First-principles data

According to r2SCAN+U, BaSr3Co4O12 (space group P1) has a single-crystal elastic constant C24 of -0.7 GPa, a single-crystal elastic constant C25 of -3.5 GPa, a single-crystal elastic constant C26 of 0.8 GPa, a single-crystal elastic constant C34 of 0.3 GPa, a single-crystal elastic constant C35 of 0.4 GPa and a single-crystal elastic constant C36 of -0.3 GPa.
According to r2SCAN+rVV10, AgIn4SnSe8 (space group R3m) has a lightness (L*) of 61, a colour parameter a* of -2, a CIE b* of -4 and a chroma C* of 5.
At the r2SCAN+rVV10 level, C12H19BiCl2N2 (space group P-1) shows an occupation n_6s per Bi atom of 1.9, an occupied Bi 6s band center relative to the valence band maximum of -8.58 eV, an occupation n_6p per Bi atom of 1.8, an occupied Bi 6p band center relative to the valence band maximum of -2.14 eV, an occupation n_3p per Cl atom of 5.6 and an occupied Cl 3p band center relative to the valence band maximum of -1.42 eV.
At the DFT (r2SCAN) level, NbRu6Sc5 (space group #71) shows an occupation n_3d per Sc atom of 1.8, a centre of gravity of the occupied Sc 3d states with respect to the Fermi energy of -1.88 eV, an occupation n_4d per Nb atom of 4.0, a centre of gravity of the occupied Nb 4d states with respect to the Fermi energy of -2.72 eV, an occupation n_4d per Ru atom of 7.5 and a centre of gravity of the occupied Ru 4d states with respect to the Fermi energy of -1.89 eV.
At the DFT (r2SCAN) level, YRhZn3 (space group P21/m) shows an average volume of yttrium atoms by Bader partitioning of 15.2 Å3, an average volume of rhodium atoms by Bader partitioning of 21.6 Å3 and an average volume of zinc atoms by Bader partitioning of 15.9 Å3.
According to DFT (r2SCAN), La2O6SnSr (space group #148) has a bulk elastic modulus of 99 GPa.
At the r2SCAN+rVV10 level, C11H12Au2Cl8N2 (space group Ima2) shows a Bader partial charge averaged over N sites of -1.34 e, a Bader partial charge averaged over H sites of 0.14 e, a Bader partial charge averaged over Au sites of 0.84 e, a Bader partial charge averaged over C sites of 0.24 e and a Bader partial charge averaged over Cl sites of -0.42 e.
According to r2SCAN+U, Co2MgO6Sb (space group #146) has an occupation n_2p per O atom of 5.1 and an occupied O 2p band center relative to the valence band maximum of -3.17 eV.
At the DFT (r2SCAN) level, KCuPaS4 (space group P21/m) shows a density of states at the Fermi energy of 0.11 per eV per atom.
According to r2SCAN+rVV10, ErRb2Se4Tb (space group #10) has a splitting of the top two valence bands of 0.00 eV.
At the DFT (r2SCAN) level, Ce2AgO2Se2 (space group P-4m2) shows a net magnetization of 0.14 μB/atom.
At the r2SCAN + SOC level, CaGaS4Sc (space group #74) shows a SOC-corrected r2SCAN band gap of 0.46 eV.